crystal  space group  system  theory  remark  energy relative to the most stable step site [eV]
copper  Fm-3m  I atom adsorption on the (111) surface, (332) vicinal, no reconstruction, B step close-packed with triangular microfacet, terrace 11.7 Å, θ = 1 I per 7.6 Å of step, step-bound I, Cu coordination 1 (step edge), 1 (terrace)  DFT (PBEsol)  not checked against measurements; on a coarse k-mesh; may be a saddle  0.24
W  Im-3m  adsorbed atomic Cl on the (110) surface, unreconstructed, with the step along [1-11], on the vicinal (5 4 -1) surface with terraces 11.6 Å wide, one Cl per 8.2 Å of step, with Cl at the step, bonded to 2 W of the terrace and 1 W of the step's edge  DFT (PBEsol)  not checked against measurements; on a coarse k-mesh; may be a saddle  0.61